Relaxed structures from a DFT study of these cases:
- an O vacancy with added H near the interface of nitrided SiO2 on the polar faces of 4H-SiC
- an O vacancy near the interface of nitrided SiO2 on the polar faces of 4H-SiC

They can include metastable forms and reference structures, such as a clean host or a free molecule. Learned potentials proposed many of the starting structures, and made any amorphous part.

A periodic cell (C83H4N13O61Si122, charge +1), relaxed in r2SCAN:
283
Lattice="11.0972 0 0 -0.4268 11.089 0 -0.4669 -0.38 26.8402" pbc="T T T"
C 7.987 0.708 0.538
C 2.026 2.054 0.711
C 3.306 7.29 0.723
C 0.233 7.952 0.696
C 10.133 2.945 0.785
C 6.328 6.559 0.765
N 5.008 1.381 0.912
N 7.1 3.621 0.94
N 4.194 4.292 0.948
C 1.219 5.059 0.859
N 8.38 8.792 0.873
N 5.41 9.563 0.863
N 2.456 10.25 0.935
N 10.549 10.975 0.889
N 9.254 5.832 0.984
Si 9.733 1.138 1.306
Si 6.683 1.909 1.345
Si 5.031 7.867 1.326
Si 2.003 8.557 1.347
Si 10.055 9.294 1.291
Si 7.11 10.015 1.256
Si 1.579 0.321 1.37
Si 3.761 2.59 1.358
Si 0.765 3.333 1.425
Si 8.784 4.14 1.427
Si 5.846 4.79 1.399
Si 2.944 5.514 1.436
Si 8.056 7.087 1.388
Si 4.143 10.763 1.365
Si -0.151 6.254 1.47
C 1.582 0.38 3.249
C 9.687 1.139 3.205
C 6.714 1.867 3.23
C 3.715 2.599 3.248
C 4.994 7.787 3.216
C 2 8.501 3.233
C 10.131 9.242 3.201
C 7.133 10.035 3.179
C 4.146 10.74 3.246
C 0.748 3.337 3.286
C 8.834 4.094 3.287
C 5.859 4.845 3.268
C 2.885 5.567 3.293
C -0.116 6.29 3.313
C 7.981 7.063 3.26
Si 8.843 10.492 3.843
Si 6.281 0.149 3.875
Si 3.292 0.876 3.891
Si 0.303 1.608 3.885
Si 8.411 2.358 3.885
Si 5.43 3.102 3.886
Si 2.455 3.832 3.913
Si 10.55 4.564 3.921
Si 7.559 5.335 3.912
Si 4.586 6.069 3.906
Si 1.595 6.79 3.911
Si 9.693 7.543 3.901
Si 6.705 8.305 3.864
Si 3.713 9.017 3.877
Si 0.725 9.741 3.877
C 8.84 10.484 5.746
C 6.279 0.144 5.773
C 3.294 0.878 5.781
C 0.303 1.61 5.772
C 8.415 2.356 5.774
C 5.435 3.102 5.774
C 2.449 3.837 5.792
C 10.551 4.572 5.795
C 7.559 5.329 5.79
C 4.583 6.066 5.787
C 1.59 6.794 5.795
C 9.69 7.54 5.784
C 6.7 8.287 5.766
C 3.713 9.01 5.775
C 0.73 9.739 5.769
Si 1.584 0.374 6.396
Si 9.692 1.114 6.39
Si 6.709 1.866 6.41
Si 3.731 2.605 6.407
Si 0.738 3.338 6.407
Si 8.835 4.088 6.402
Si 5.855 4.829 6.418
Si 2.878 5.566 6.414
Si -0.126 6.307 6.409
Si 7.982 7.053 6.415
Si 4.998 7.788 6.416
Si 2.01 8.517 6.423
Si 10.119 9.261 6.408
Si 7.132 10.004 6.403
Si 4.145 10.735 6.412
C 1.586 0.368 8.275
C 9.692 1.108 8.268
C 6.708 1.867 8.298
C 3.736 2.607 8.284
C 0.738 3.34 8.284
C 8.829 4.093 8.273
C 5.85 4.825 8.304
C 2.88 5.566 8.291
C -0.131 6.312 8.283
C 7.983 7.048 8.306
C 4.995 7.781 8.305
C 2.007 8.515 8.318
C 10.121 9.263 8.3
C 7.129 9.998 8.295
C 4.142 10.732 8.306
Si -0.115 -0.102 8.932
Si 7.988 0.633 8.93
Si 5 1.37 8.936
Si 2.037 2.083 8.885
Si 10.095 2.842 8.865
Si 7.133 3.596 8.933
Si 4.147 4.33 8.945
Si 1.166 5.099 8.889
Si 9.269 5.808 8.931
Si 6.274 6.55 8.942
Si 8.414 8.775 8.937
Si 5.423 9.499 8.944
Si 3.29 7.283 8.955
Si 0.293 8.025 8.95
Si 2.432 10.239 8.952
C 2.046 2.071 10.746
C 10.087 2.839 10.714
C -0.108 -0.095 10.837
C 7.989 0.636 10.827
C 4.994 1.369 10.831
C 7.139 3.6 10.827
C 1.166 5.109 10.751
C 9.272 5.804 10.832
C 6.276 6.548 10.838
C 8.416 8.781 10.831
C 5.415 9.487 10.844
C 4.148 4.331 10.854
C 3.281 7.274 10.863
C 0.281 8.021 10.859
C 2.425 10.232 10.864
Si 0.733 3.337 11.154
Si 9.71 1.147 11.437
Si 6.701 1.875 11.441
Si 8.867 4.067 11.439
Si 7.991 7.05 11.439
Si 1.59 0.397 11.502
Si 3.705 2.603 11.462
Si 5.866 4.824 11.478
Si 2.847 5.543 11.491
Si -0.12 6.279 11.489
Si 4.987 7.755 11.494
Si 1.985 8.499 11.49
Si 10.119 9.283 11.477
Si 7.121 10.002 11.454
Si 4.141 10.729 11.462
C 0.735 3.33 12.879
C 9.726 1.173 13.337
C 6.685 1.885 13.311
C 7.998 7.059 13.305
C 7.112 10.011 13.342
C 3.689 2.612 13.372
C 8.901 4.053 13.361
C 5.904 4.833 13.394
C 2.827 5.505 13.432
C -0.129 6.255 13.447
C 4.969 7.726 13.418
C 1.967 8.488 13.377
C 10.112 9.312 13.39
C 4.137 10.713 13.353
C 1.591 0.417 13.495
Si 6.257 0.16 13.944
Si 0.359 1.84 13.903
Si 8.407 2.36 13.929
Si 2.214 3.737 13.894
Si -0.373 4.384 13.905
Si 7.66 5.332 13.928
Si 3.684 8.986 13.934
Si 8.806 10.555 13.947
Si 3.333 0.888 14.007
Si 5.423 3.128 13.988
Si 9.675 7.584 13.963
Si 6.699 8.266 13.975
Si 4.554 5.966 14.059
Si 1.567 6.734 14.083
Si 0.716 9.746 14.076
C 0.737 3.301 15.201
O 7.939 5.456 15.548
H 6.712 8.262 15.457
O 3.637 0.967 15.634
O 8.389 2.191 15.571
O 3.486 8.947 15.561
O 8.56 10.736 15.586
N 6.304 0.405 15.692
O 4.564 5.685 15.705
N 9.498 7.776 15.68
N 5.378 3.1 15.753
N 0.73 9.431 15.83
N 1.63 6.798 15.867
Si 7.926 0.751 16.191
Si 5.059 1.459 16.288
H 0.721 3.275 16.29
Si 2.13 8.441 16.294
Si 8.983 6.316 16.436
Si 5.014 4.491 16.73
O 10.356 5.441 16.701
Si -0.629 8.776 16.709
Si 0.606 6.257 17.173
O 6.124 5.147 17.736
O 0.021 7.68 17.737
O 7.919 0.857 17.776
O 3.907 3.927 17.825
O 8.236 6.744 17.779
O 2.585 8.417 17.827
O 9.747 9.684 17.846
O 4.903 1.506 17.908
Si 6.878 6.327 18.532
O 1.147 5.649 18.607
Si 3.986 2.581 18.731
O 5.956 7.653 18.695
O 0.269 0.649 18.847
O 2.507 1.984 18.972
Si 9.995 10.469 19.23
Si 7.611 0.372 19.27
O 6.025 10.32 19.332
Si 2.459 8.847 19.358
O 2.066 10.415 19.387
Si 1.716 0.735 19.574
Si 5.524 8.817 19.732
O 8.992 -0.234 19.816
O 7.43 5.805 19.964
Si 0.68 6.37 20.016
O 3.937 8.76 20
O 7.37 1.717 20.139
O 1.423 7.831 20.105
O 4.625 2.797 20.199
O 10.14 6.196 20.163
O -0.393 9.801 20.572
Si 8.8 5.486 20.76
O 8.913 3.859 20.883
O 6.2 8.414 21.144
O 1.421 0.854 21.183
Si 7.901 2.671 21.343
O 1.215 5.637 21.377
Si 5.125 2.569 21.703
Si 0.209 10.661 21.829
O 6.529 3.357 21.921
O 5.427 1.033 22.134
O 7.653 10.303 22.203
O 8.557 6.065 22.261
O 8.613 1.769 22.488
Si 6.58 9.154 22.506
O 3.968 3.083 22.713
O 10.541 0.036 22.797
O 1.266 9.879 22.791
Si 8.978 0.279 23.014
Si 1.302 5.752 22.972
O 5.304 9.79 23.262
O 2.417 6.838 23.447
Si 5.279 0.223 23.53
O 1.806 4.327 23.532
O 7.178 8.034 23.477
Si 7.806 6.581 23.553
O -0.062 6.143 23.731
O 3.716 0.217 23.868
O 6.573 5.522 23.934
Si 3.118 3.542 23.982
Si 2.035 10.344 24.143
Si 5.153 5.767 24.524
O 8.62 -0.011 24.584
O 4.635 7.25 24.62
O 6.143 0.869 24.757
O 4.182 4.571 24.752
Si 2.99 7.506 24.79
O 8.716 6.619 24.855
O 2.615 9.038 24.898
O 2.629 2.458 25.045
O 1.494 0.082 25.128
Si 10.193 6.052 25.114
O -0.06 2.138 25.195
O 8.272 2.365 25.327
O 9.984 4.466 25.422
Si 7.602 0.862 25.51
Si 1.395 1.6 25.692
Si 9.735 2.905 25.81
O 2.638 6.678 26.125
O -0.195 7.134 26.122
H 5.985 6.188 26.499
H 0.804 4.676 26.609

A periodic cell (C83H4N13O61Si122, charge +1), relaxed in r2SCAN:
283
Lattice="11.0972 0 0 -0.4268 11.089 0 -0.4669 -0.38 26.8402" pbc="T T T"
C 7.994 0.711 0.538
C 2.033 2.056 0.71
C 3.311 7.287 0.703
C 0.253 7.951 0.684
C 10.14 2.949 0.786
N 5.016 1.382 0.918
C 1.234 5.058 0.857
N 8.4 8.805 0.871
N 5.419 9.571 0.878
N 2.466 10.256 0.943
N 10.559 10.981 0.89
N 7.109 3.621 0.952
N 4.203 4.289 0.959
N 9.274 5.835 0.991
C 6.333 6.577 0.989
Si 7.12 10.024 1.25
Si 9.739 1.144 1.299
Si 6.691 1.908 1.34
Si 8.087 7.099 1.33
Si 5.036 7.883 1.32
Si 2.018 8.565 1.342
Si 10.076 9.301 1.278
Si 1.589 0.33 1.362
Si 3.764 2.588 1.35
Si 0.775 3.332 1.418
Si 8.794 4.141 1.421
Si 5.851 4.782 1.378
Si 2.959 5.515 1.427
Si 4.148 10.769 1.364
Si -0.129 6.255 1.46
C 1.586 0.383 3.249
C 9.693 1.14 3.204
C 6.719 1.866 3.23
C 3.717 2.598 3.248
C 4.988 7.793 3.246
C 2.002 8.505 3.233
C 10.138 9.245 3.195
C 7.14 10.036 3.178
C 4.15 10.744 3.25
C 0.753 3.338 3.285
C 8.841 4.095 3.285
C 5.862 4.845 3.287
C 2.89 5.568 3.291
C -0.108 6.29 3.309
C 7.973 7.059 3.26
Si 8.848 10.495 3.838
Si 6.285 0.149 3.874
Si 3.293 0.878 3.89
Si 0.307 1.61 3.881
Si 8.416 2.358 3.88
Si 5.429 3.089 3.882
Si 2.459 3.833 3.909
Si 10.557 4.564 3.916
Si 7.565 5.33 3.906
Si 4.586 6.07 3.909
Si 1.601 6.793 3.907
Si 9.711 7.547 3.884
Si 6.707 8.311 3.859
Si 3.704 9.029 3.881
Si 0.73 9.746 3.872
C 8.842 10.486 5.744
C 6.282 0.145 5.774
C 3.295 0.881 5.782
C 0.306 1.612 5.771
C 8.418 2.357 5.773
C 5.437 3.103 5.775
C 2.451 3.839 5.791
C 10.554 4.572 5.793
C 7.561 5.33 5.791
C 4.584 6.068 5.793
C 1.593 6.796 5.794
C 9.688 7.54 5.775
C 6.702 8.288 5.767
C 3.713 9.013 5.783
C 0.731 9.74 5.768
Si 1.586 0.376 6.395
Si 9.696 1.116 6.388
Si 6.714 1.866 6.408
Si 3.73 2.607 6.406
Si 0.74 3.338 6.404
Si 8.84 4.087 6.399
Si 5.857 4.828 6.417
Si 2.878 5.566 6.414
Si -0.123 6.304 6.402
Si 7.984 7.053 6.412
Si 4.998 7.791 6.416
Si 2.009 8.518 6.425
Si 10.121 9.266 6.403
Si 7.136 10.008 6.401
Si 4.147 10.74 6.414
C 1.587 0.371 8.274
C 9.692 1.11 8.266
C 6.709 1.87 8.297
C 3.737 2.611 8.284
C 0.738 3.343 8.283
C 8.83 4.096 8.271
C 5.852 4.828 8.304
C 2.88 5.569 8.291
C -0.133 6.316 8.28
C 7.983 7.05 8.303
C 4.996 7.784 8.306
C 2.007 8.517 8.319
C 10.121 9.264 8.297
C 7.13 10.001 8.294
C 4.143 10.735 8.308
Si -0.115 -0.1 8.932
Si 7.989 0.635 8.93
Si 5.001 1.373 8.938
Si 2.037 2.085 8.886
Si 10.097 2.842 8.864
Si 7.135 3.598 8.933
Si 4.147 4.333 8.947
Si 1.167 5.101 8.889
Si 9.27 5.81 8.931
Si 6.275 6.552 8.943
Si 8.415 8.778 8.937
Si 5.423 9.501 8.945
Si 3.291 7.286 8.957
Si 0.294 8.028 8.951
Si 2.433 10.242 8.955
C 2.045 2.076 10.746
C 10.085 2.844 10.713
C -0.11 -0.091 10.836
C 7.988 0.64 10.826
C 4.992 1.374 10.831
C 7.138 3.605 10.827
C 1.164 5.116 10.751
C 9.271 5.808 10.832
C 6.275 6.552 10.837
C 8.414 8.786 10.83
C 5.414 9.491 10.844
C 4.147 4.336 10.854
C 3.28 7.279 10.863
C 0.279 8.025 10.858
C 2.423 10.237 10.864
Si 0.731 3.342 11.154
Si 9.708 1.151 11.44
Si 6.7 1.881 11.444
Si 8.864 4.072 11.444
Si 7.989 7.056 11.442
Si 1.588 0.401 11.506
Si 3.704 2.608 11.466
Si 5.864 4.83 11.482
Si 2.845 5.549 11.496
Si -0.123 6.285 11.495
Si 4.986 7.759 11.499
Si 1.983 8.503 11.494
Si 10.117 9.287 11.482
Si 7.12 10.007 11.457
Si 4.14 10.734 11.466
C 0.733 3.338 12.879
C 9.724 1.178 13.337
C 6.684 1.891 13.311
C 7.996 7.065 13.305
C 7.111 10.016 13.342
C 3.688 2.618 13.372
C 8.899 4.057 13.363
C 5.903 4.838 13.394
C 2.825 5.511 13.434
C -0.131 6.26 13.448
C 4.967 7.73 13.42
C 1.965 8.492 13.377
C 10.11 9.318 13.39
C 4.136 10.718 13.353
C 1.589 0.422 13.494
Si 6.255 0.165 13.949
Si 0.357 1.845 13.904
Si 8.404 2.364 13.935
Si 2.213 3.743 13.896
Si -0.376 4.391 13.911
Si 7.658 5.339 13.933
Si 3.681 8.99 13.938
Si 3.332 0.894 14.008
Si 5.423 3.134 13.996
Si 9.671 7.591 13.971
Si 6.697 8.272 13.979
Si 8.804 10.56 13.952
Si 4.553 5.97 14.067
Si 1.564 6.739 14.092
Si 0.715 9.749 14.082
C 0.735 3.304 15.199
O 7.936 5.465 15.548
H 6.708 8.269 15.459
O 3.637 0.974 15.63
O 8.388 2.193 15.574
O 3.479 8.951 15.561
O 8.557 10.742 15.587
N 6.303 0.41 15.691
O 4.564 5.685 15.707
N 9.489 7.787 15.683
N 5.381 3.107 15.755
N 0.728 9.433 15.83
N 1.626 6.8 15.869
Si 7.923 0.755 16.204
Si 5.058 1.465 16.291
H 0.72 3.278 16.288
Si 2.128 8.441 16.305
Si 8.976 6.325 16.446
Si 5.018 4.497 16.746
O 10.352 5.449 16.689
Si -0.634 8.786 16.716
Si 0.6 6.26 17.183
O 6.125 5.16 17.745
O 0.017 7.686 17.733
O 7.91 0.861 17.784
O 3.907 3.923 17.825
O 8.23 6.75 17.786
O 2.588 8.406 17.831
O 9.752 9.698 17.85
O 4.899 1.504 17.904
O 1.131 5.651 18.613
Si 6.877 6.338 18.56
Si 3.984 2.576 18.737
O 5.954 7.664 18.703
O 0.262 0.658 18.861
O 2.503 1.98 18.964
Si 9.995 10.474 19.246
Si 7.605 0.38 19.288
O 6.017 10.33 19.337
Si 2.456 8.844 19.366
O 2.056 10.41 19.363
Si 1.716 0.733 19.579
O 8.985 -0.24 19.819
Si 5.523 8.826 19.751
O 7.431 5.823 19.987
Si 0.67 6.367 20.036
O 3.933 8.767 20.006
O 7.38 1.73 20.148
O 1.413 7.831 20.1
O 4.637 2.778 20.191
O 10.131 6.197 20.182
O -0.39 9.805 20.582
Si 8.788 5.508 20.817
O 8.885 3.876 20.924
O 1.441 0.842 21.188
O 6.207 8.423 21.153
Si 7.877 2.683 21.372
O 1.222 5.635 21.38
Si 5.094 2.539 21.712
Si 0.219 10.659 21.844
O 6.491 3.341 21.945
O 5.439 1.002 22.123
O 7.652 10.308 22.21
O 8.56 6.092 22.305
H 4.678 5.803 22.449
O 8.599 1.773 22.508
Si 6.592 9.142 22.527
O 3.882 2.967 22.679
O 10.545 0.053 22.796
O 1.266 9.874 22.812
Si 8.979 0.28 23.014
Si 1.303 5.734 22.981
O 5.313 9.779 23.276
Si 5.282 0.209 23.527
O 1.783 4.298 23.517
O 2.359 6.854 23.478
O 7.206 8.044 23.495
Si 7.779 6.561 23.623
O -0.079 6.114 23.717
O 3.723 0.207 23.88
Si 5.029 5.762 23.876
Si 3.133 3.556 23.973
O 6.61 5.528 24.043
Si 2.054 10.319 24.163
O 8.636 -0.008 24.591
O 4.2 4.583 24.641
O 4.64 7.184 24.603
O 6.147 0.863 24.758
Si 3.057 7.485 24.784
O 8.747 6.67 24.893
O 2.641 9.022 24.918
O 1.512 0.073 25.147
O 2.633 2.477 25.062
Si 10.2 6.059 25.104
O -0.058 2.13 25.203
O 8.274 2.368 25.34
O 9.988 4.474 25.445
Si 7.605 0.866 25.495
Si 1.412 1.604 25.675
Si 9.741 2.91 25.801
O 2.619 6.696 26.141
O -0.16 7.123 26.128
H 0.819 4.678 26.608

A periodic cell (C83H4N13O61Si122, charge -1), relaxed in r2SCAN:
283
Lattice="11.0972 0 0 -0.4268 11.089 0 -0.4669 -0.38 26.8402" pbc="T T T"
C 7.974 0.714 0.533
C 6.267 6.509 0.584
C 3.27 7.293 0.707
C 0.222 7.945 0.705
C 1.996 2.04 0.754
C 10.12 2.952 0.777
N 4.982 1.371 0.929
N 7.075 3.609 0.945
C 1.192 5.049 0.864
N 8.347 8.783 0.852
N 5.39 9.558 0.874
N 10.524 10.965 0.892
N 4.158 4.27 1.012
N 9.222 5.818 0.975
N 2.43 10.241 0.954
Si 7.087 10.016 1.231
Si 9.713 1.14 1.287
Si 6.663 1.9 1.331
Si 7.981 7.055 1.289
Si 5.016 7.835 1.268
Si 10.026 9.279 1.272
Si 1.554 0.313 1.369
Si 3.73 2.577 1.375
Si 0.744 3.323 1.431
Si 8.761 4.129 1.408
Si 5.817 4.792 1.37
Si 2.92 5.51 1.425
Si 1.983 8.548 1.362
Si 4.122 10.75 1.359
Si -0.184 6.245 1.455
C 9.67 1.135 3.202
C 6.692 1.859 3.23
C 7.939 7.049 3.208
C 4.971 7.774 3.191
C 1.976 8.495 3.25
C 10.104 9.232 3.195
C 7.114 10.029 3.171
C 1.557 0.367 3.26
C 3.693 2.583 3.27
C 0.725 3.331 3.298
C 8.812 4.085 3.282
C 5.838 4.837 3.26
C 2.857 5.563 3.295
C -0.145 6.28 3.308
C 4.124 10.73 3.251
Si 6.68 8.293 3.834
Si 8.82 10.485 3.829
Si 6.261 0.14 3.865
Si 3.269 0.862 3.894
Si 0.282 1.6 3.883
Si 8.39 2.352 3.874
Si 5.41 3.095 3.877
Si 2.435 3.825 3.912
Si 10.525 4.556 3.915
Si 7.533 5.33 3.889
Si 4.566 6.062 3.889
Si 1.567 6.782 3.906
Si 9.653 7.53 3.868
Si 3.696 9.003 3.865
Si 0.699 9.73 3.875
C 8.821 10.478 5.743
C 6.261 0.136 5.773
C 3.274 0.867 5.79
C 0.285 1.603 5.777
C 8.397 2.348 5.773
C 5.418 3.095 5.775
C 2.431 3.83 5.797
C 10.53 4.564 5.797
C 7.54 5.323 5.782
C 4.564 6.059 5.783
C 1.568 6.785 5.798
C 9.663 7.531 5.769
C 6.681 8.278 5.753
C 3.697 8.999 5.774
C 0.708 9.73 5.774
Si 1.565 0.365 6.396
Si 9.674 1.106 6.385
Si 6.692 1.858 6.404
Si 3.714 2.597 6.404
Si 0.719 3.332 6.404
Si 8.815 4.082 6.395
Si 5.837 4.822 6.409
Si 2.86 5.559 6.41
Si -0.149 6.301 6.4
Si 7.96 7.045 6.403
Si 4.982 7.779 6.407
Si 1.992 8.508 6.418
Si 10.097 9.251 6.398
Si 7.114 9.994 6.392
Si 4.128 10.725 6.408
C 1.572 0.361 8.278
C 9.676 1.101 8.268
C 6.693 1.859 8.298
C 3.722 2.6 8.287
C 0.723 3.334 8.287
C 8.813 4.086 8.272
C 5.836 4.819 8.303
C 2.866 5.559 8.292
C -0.148 6.306 8.282
C 7.968 7.04 8.303
C 4.982 7.773 8.305
C 1.994 8.507 8.319
C 10.105 9.254 8.298
C 7.114 9.99 8.292
C 4.128 10.723 8.308
Si -0.13 -0.111 8.93
Si 7.973 0.625 8.927
Si 4.986 1.363 8.936
Si 2.023 2.076 8.886
Si 10.081 2.835 8.863
Si 7.118 3.59 8.931
Si 4.133 4.324 8.946
Si 1.151 5.093 8.89
Si 9.255 5.802 8.929
Si 6.261 6.543 8.941
Si 0.279 8.018 8.949
Si 8.399 8.767 8.934
Si 5.409 9.49 8.943
Si 3.277 7.275 8.956
Si 2.418 10.231 8.954
C 2.036 2.065 10.749
C 10.078 2.833 10.714
C -0.118 -0.102 10.837
C 7.978 0.63 10.826
C 4.983 1.362 10.833
C 7.129 3.594 10.828
C 1.157 5.105 10.755
C 9.263 5.798 10.835
C 6.268 6.541 10.841
C 8.406 8.775 10.831
C 5.405 9.479 10.845
C 4.139 4.326 10.859
C 3.272 7.266 10.867
C 0.271 8.013 10.861
C 2.415 10.224 10.868
Si 0.724 3.332 11.157
Si 9.7 1.14 11.435
Si 6.691 1.869 11.443
Si 8.857 4.06 11.441
Si 7.983 7.045 11.443
Si 1.582 0.39 11.506
Si 3.697 2.597 11.468
Si 5.858 4.819 11.486
Si 2.838 5.538 11.502
Si -0.129 6.273 11.497
Si 4.979 7.747 11.501
Si 1.976 8.49 11.497
Si 10.111 9.276 11.48
Si 7.111 9.995 11.456
Si 4.132 10.721 11.467
C 0.729 3.326 12.882
C 9.72 1.166 13.332
C 6.678 1.88 13.31
C 7.995 7.056 13.309
C 7.106 10.005 13.341
C 3.685 2.608 13.377
C 8.896 4.045 13.362
C 5.903 4.829 13.401
C 2.822 5.499 13.448
C 4.963 7.718 13.425
C 1.962 8.478 13.383
C 10.11 9.308 13.389
C 4.132 10.706 13.357
C 1.588 0.412 13.498
C -0.133 6.249 13.457
Si 0.353 1.834 13.904
Si 8.401 2.352 13.93
Si 2.208 3.73 13.903
Si -0.38 4.378 13.912
Si 7.662 5.329 13.939
Si 3.678 8.978 13.943
Si 8.801 10.548 13.946
Si 6.252 0.157 13.954
Si 3.333 0.885 14.017
Si 5.422 3.125 14.006
Si 9.672 7.583 13.977
Si 6.694 8.262 13.98
Si 4.554 5.956 14.083
Si 1.561 6.726 14.114
Si 0.715 9.739 14.085
C 0.726 3.291 15.204
O 7.97 5.457 15.55
H 6.709 8.26 15.46
O 3.644 0.968 15.636
O 8.392 2.179 15.567
O 3.482 8.937 15.566
O 8.559 10.727 15.579
N 6.303 0.404 15.692
O 4.576 5.673 15.722
N 9.506 7.784 15.689
N 5.389 3.102 15.761
N 0.736 9.428 15.831
N 1.628 6.792 15.896
Si 7.926 0.741 16.202
Si 5.061 1.464 16.313
H 0.711 3.263 16.293
Si 2.131 8.437 16.319
Si 8.999 6.323 16.456
O 10.372 5.447 16.721
Si -0.624 8.792 16.729
Si 5.043 4.489 16.775
Si 0.609 6.264 17.238
O 6.174 5.164 17.738
O 7.944 0.838 17.773
O 8.257 6.768 17.786
O 0.019 7.697 17.752
O 2.584 8.417 17.844
O 4.927 1.505 17.917
O 3.959 3.917 17.863
O 9.791 9.724 17.858
Si 6.927 6.323 18.587
O 1.12 5.67 18.68
O 6.001 7.649 18.73
Si 4.052 2.578 18.824
O 0.299 0.672 18.882
O 2.542 1.99 18.964
Si 7.638 0.396 19.294
O 6.051 10.339 19.326
Si 10.031 10.489 19.27
Si 2.484 8.86 19.387
O 2.085 10.422 19.383
Si 1.758 0.757 19.6
O 9.008 -0.257 19.818
Si 5.567 8.836 19.756
O 7.531 5.781 19.975
O 3.972 8.77 19.987
O 7.491 1.774 20.101
Si 0.729 6.373 20.142
O 1.442 7.854 20.13
O 4.683 2.718 20.257
O 10.199 6.218 20.379
O -0.355 9.831 20.612
O 9.064 3.838 20.919
Si 8.827 5.453 20.9
O 1.474 0.866 21.205
O 6.253 8.45 21.15
Si 7.983 2.675 21.367
O 1.403 5.67 21.444
H 4.603 4.459 21.724
Si 5.15 3.053 21.858
O 6.75 3.504 21.949
Si 0.279 10.675 21.876
O 5.573 1.321 22.088
O 7.85 10.168 22.247
O 8.401 5.962 22.382
O 8.686 1.702 22.469
Si 6.614 9.176 22.533
O 1.343 9.89 22.821
O 10.639 0.05 22.875
Si 9.058 0.238 23.037
Si 1.62 5.798 23.04
O 5.387 10.002 23.147
Si 5.338 0.462 23.404
O 4.428 2.91 23.395
O 2.625 7 23.472
O 7.04 7.999 23.521
O 2.263 4.44 23.585
Si 7.748 6.582 23.713
O 3.772 0.312 23.757
O 0.209 6.068 23.792
Si 2.159 10.415 24.136
Si 3.473 3.711 24.364
O 8.654 0.003 24.609
O 6.715 5.645 24.554
O 8.963 6.88 24.716
O 6.158 0.918 24.777
Si 3.169 7.6 24.866
O 2.756 9.147 24.939
O 1.616 0.193 25.112
Si 10.31 6.105 25.057
O 4.763 7.359 25.053
O -0.005 2.225 25.218
O 8.305 2.39 25.318
O 2.678 2.666 25.328
O 4.361 4.756 25.26
O 9.94 4.54 25.409
Si 7.608 0.896 25.48
Si 5.445 5.94 25.512
Si 1.458 1.687 25.718
Si 9.753 2.962 25.788
O 2.517 6.782 26.126
O -0.133 7.131 26.161
H 0.78 4.66 26.614
